4H-SiC [P63mc], Cl migration by the interstitial mechanism, path: the lowest for long-range travel within one plane, charge -1 by PBEsol (remark: a rival form or path lies close; not checked against measurements) → lowest eigenvalue of the saddle-point elastic dipole tensor relative to the orientation-averaged ground state (positive for lattice expansion) -2.1 eV, intermediate principal value of the saddle-point elastic dipole tensor relative to the orientation-averaged ground state (positive = expansive) -2.0 eV, largest principal value of the saddle-point elastic dipole tensor relative to the orientationally averaged ground-state dipole tensor (positive for lattice expansion) 9.6 eV